DFT results

Crystal, Symmetry, Case, Functional, Remark, Result
divanadium nitride, P-31m, "Ru impurity, chemical-potential range limited by precipitation of the pure elements or by vacancies forming spontaneously, without other compounds as competing phases", RPBE on r2SCAN geometries, the same calculation in r2SCAN missed its lab check; this route is in doubt, "activation energy for V-vacancy-mediated diffusion at equilibrium under V-rich conditions, referenced to the most stable site 4.66 eV; equilibrium activation energy Q for diffusion via V vacancies in the N-rich limit, measured from its lowest-energy site 3.39 eV"
vanadium nitride, P-6m2, "Al impurity, chemical-potential range limited by precipitation of the pure elements or by vacancies forming spontaneously, without other compounds as competing phases", optB86b-vdW on r2SCAN geometries, the same calculation in r2SCAN missed its lab check; a structure wasn't relaxed in its final electronic state; this route is in doubt, "activation energy for V-vacancy-mediated diffusion at equilibrium under V-rich conditions, referenced to the most stable site 6.79 eV; equilibrium activation energy Q for diffusion via N vacancies in the V-rich limit, measured from its lowest-energy site 7.60 eV; equilibrium activation energy Q for diffusion via V vacancies in the N-rich limit, measured from its lowest-energy site 4.06 eV; activation energy for N-vacancy-mediated diffusion at equilibrium under N-rich conditions, referenced to the most stable site 15.81 eV"